First-principles data

rev-vdW-DF2 with HSE06 band edges run on Si2CN4 [Aea2], Ag on Si's site, with the pure elements as reservoirs (remark: not converged with the cell's size; not checked against measurements) finished: formation energy with Fermi level in mid gap = 7.16 eV, most stable charge with Fermi level in mid gap = -2 e
HSE06 hybrid DFT run on HfZrO4 (hafnium zirconate) [Cmmm], interstitial P atom (P_i), atoms exchanged with reservoirs of the pure elements (remark: a lower state may be missing; an unsure finite-size correction; not checked against measurements) finished: formation energy with Fermi level in mid gap = 0.99 eV
HSE06 hybrid DFT run on ferroelectric lithium metatantalate [R3c], interstitial C atom (C_i), atoms exchanged with reservoirs of the pure elements (remark: a lower state may be missing; not checked against measurements) finished: formation energy with Fermi level in mid gap = 0.33 eV
HSE06 hybrid DFT run on cubic BAs [F-43m], Ca on B's site, with the pure elements as reservoirs (remark: not checked against measurements) finished: formation energy with Fermi level in mid gap = 4.72 eV, most stable charge with Fermi level in mid gap = -1 e, formation energy with Fermi level at valence band top (charge 0) = 4.93 eV, formation energy with Fermi level at valence band top (charge -1) = 5.64 eV
rev-vdW-DF2 with HSE06 band edges run on Ge4SeS3 [P-1], F on Se's site, an ordered alloy, with the pure elements as reservoirs (remark: not checked against measurements) finished: formation energy with Fermi level in mid gap = -1.69 eV, most stable charge with Fermi level in mid gap = 1 e
HSE06 hybrid DFT run on rhombohedral Bi2Te3 [R-3m], Sb on Te's site, on the 6c site with 3 Bi + 2 Te neighbours at a mean 3.36 Å, with the pure elements as reservoirs (remark: not checked against measurements) finished: formation energy with Fermi level in mid gap = 0.72 eV, most stable charge with Fermi level in mid gap = -1 e, formation energy with Fermi level at valence band top (charge +1) = 0.93 eV, formation energy with Fermi level at valence band top (charge -1) = 1.15 eV
rev-vdW-DF2 with HSE06 band edges run on rhombohedral LN [R3c], interstitial F atom (F_i), atoms exchanged with reservoirs of the pure elements (remark: a lower state may be missing; not checked against measurements) finished: formation energy with Fermi level in mid gap = -0.41 eV, most stable charge with Fermi level in mid gap = -1 e
rev-vdW-DF2 with HSE06 band edges run on B1 lead(II) selenide, interstitial Pt atom (Pt_i), atoms exchanged with reservoirs of the pure elements (remark: a lower state may be missing; not checked against measurements) finished: formation energy with Fermi level in mid gap = 1.33 eV, most stable charge with Fermi level in mid gap = 0.00 e
r²SCAN+rVV10 with HSE06 band edges run on GaAlSb2 [P-4m2], Rh on Ga's site, an ordered alloy, with the pure elements as reservoirs (remark: a lower state may be missing; not checked against measurements) finished: formation energy with Fermi level in mid gap = 1.70 eV, most stable charge with Fermi level in mid gap = 0.00 e
r²SCAN with HSE06 band edges run on CaF2 [Fm-3m], Rh on Ca's site, with the pure elements as reservoirs (remark: not checked against measurements) finished: formation energy with Fermi level in mid gap = 8.62 eV, most stable charge with Fermi level in mid gap = 0.00 e
r²SCAN with HSE06 band edges run on InAlP2 [P-4m2], Na on In's site, with the pure elements as reservoirs (remark: not checked against measurements) finished: formation energy with Fermi level in mid gap = 1.85 eV, most stable charge with Fermi level in mid gap = -2 e
HSE06 hybrid DFT run on ZrSiO4 [I41/amd], Ba on Zr's site, with the pure elements as reservoirs (remark: a hybrid suits this metal reservoir poorly; not checked against measurements) finished: formation energy with Fermi level in mid gap = 6.54 eV, most stable charge with Fermi level in mid gap = -2 e, formation energy with Fermi level at valence band top (charge 0) = 10.97 eV, formation energy with Fermi level at valence band top (charge -1) = 11.81 eV, formation energy with Fermi level at valence band top (charge -2) = 13.00 eV
rev-vdW-DF2 with HSE06 band edges run on cubic lanthanum(III) oxide, substitutional C on the La site (C_La), Wyckoff position 24d, 6 O neighbors, mean distance 2.45 Å, chemical potentials referenced to the elemental phases (Δμ_i = 0) (remark: a lower state may be missing; not checked against measurements) finished: formation energy with Fermi level in mid gap = 7.38 eV, most stable charge with Fermi level in mid gap = 1 e
HSE06 hybrid DFT run on BiSbTe3 [P2/m], interstitial Mo, an ordered alloy, with the pure elements as reservoirs (remark: an unsure finite-size correction; a lower state may be missing; a hybrid suits this metal reservoir poorly; not checked against measurements) finished: formation energy with Fermi level in mid gap = 1.47 eV, most stable charge with Fermi level in mid gap = 3 e, formation energy with Fermi level at valence band top (charge +3) = 0.52 eV, formation energy with Fermi level at valence band top (charge +1) = 1.56 eV, formation energy with Fermi level at valence band top (charge 0) = 2.17 eV
r²SCAN with HSE06 band edges run on B-niobia, interstitial Au atom (Au_i), atoms exchanged with reservoirs of the pure elements (remark: a lower state may be missing; not checked against measurements) finished: formation energy with Fermi level in mid gap = 2.34 eV, most stable charge with Fermi level in mid gap = 1 e
HSE06 hybrid DFT run on luzonite AlAs4Ga3, interstitial O atom (O_i), ordered structure, atoms exchanged with the bulk elements (remark: a lower state may be missing; not checked against measurements) finished: formation energy with Fermi level in mid gap = -1.39 eV, most stable charge with Fermi level in mid gap = 0.00 e, formation energy with Fermi level at valence band top (charge 0) = -1.39 eV, formation energy with Fermi level at valence band top (charge -2) = 1.50 eV